SiN2 (Pa-3), V substituting for Si, 1 in 16 by mBEEF => net spin moment of the cell 0.999 μB, largest spin moment on one atom 1.113 μB
Ca3 Ni7 Pt2 (#166), neutral Ca vacancy defect (Vac_Ca) (16-fold site), 36-atom cell by HSE12 (remark: doubtful) => net spin moment of the cell 15.81 μB